Computed values

compound	space group	case	theory	E_vac − E_CBM [eV]
GeSSe	P3m1	sheet, 2-layer stack	HSE06	5.79
In2CTe	R3m	(11-20) face, t_film = 5.9 Å	PBEsol	4.33
HgZn2Te3	P3m1	(11-20) face, t_film = 8.8 Å	PBEsol	3.85
B1 sodium hydride	-	(001) face, t_film = 7.2 Å	HSE06@PBE	0.81